DFT results

Calculations on As at the Si position (As(Si)) in ZrPd₂Si₂ [#139] (1 in 10) with DFT-PBEsol yield a density of states within about 0.4 eV of the Fermi level of 0.499 states/eV per atom.
Calculations on a scheelite CaWO₄(101) slab (14.2 Å film) with DFT-r2SCAN (remark: doubtful: the cell isn't fully relaxed) yield an electron affinity of 1.71 eV.
With HISS, we obtain for the (010) surface of Al2AsSb [Pmc21] (7.2 Å film) a computed band gap of 1.55 eV.
With PET-OMat-S (machine-learned potential), we obtain for CsAgRuBr5Cl [P1] a transverse speed of sound in a polycrystal of 0.933 km/s and an elastic Debye temperature of 92.95 K.
Calculations on a ScTiIrNi(110) slab [#216] (10.9 Å film) with DFT-r2SCAN yield a surface energy of 1.55 J/m².
With BEEF-vdW, we obtain for Ta₄Ti₂SnPb [#5] (remark: doubtful: it includes the strain energy of another functional's geometry) a formation energy of 0.08 eV per atom.
With DFT-r2SCAN, we obtain for Pb2CdSnTe4 [P4mm] a lattice constant a of 4.535 Å and a lattice constant c of 12.69 Å.
Calculations on Y₂LuScO₆ [#14] with DFT-PBEsol yield a computed band gap of 3.91 eV.
With DFT-r2SCAN, we obtain for the (001) surface of MgAgF4 [P21/c] (10.8 Å film) a work function of 7.15 eV.
With DFT-r2SCAN, we obtain for IrAsTe [#31] a lattice constant a of 3.939 Å, a lattice constant b of 5.067 Å, a lattice constant c of 6.210 Å, a density of 10.58 g/cm³, a mean distance to the nearest neighbour of 2.531 Å and a shortest distance between two atoms of 2.486 Å. When IrAsTe (pyrite-type derivative) is measured, the density is 11.19 g/cm³ (298 K, X-ray density).
Calculations on Au at the Ag position (Au(Ag)) in Ca₂Ag [#139] (1 in 9) with DFT-r2SCAN yield a substitution energy of -1.19 eV.
With vdW-DF3-opt2, we obtain for ordered Cd₀.₅Zn₀.₅Si₀.₅Ge₀.₅As₂ [#82] an energy of mixing from CdZnSi2As4 and CdZnGe2As4 in the I-4 structure of 2.316 meV/atom.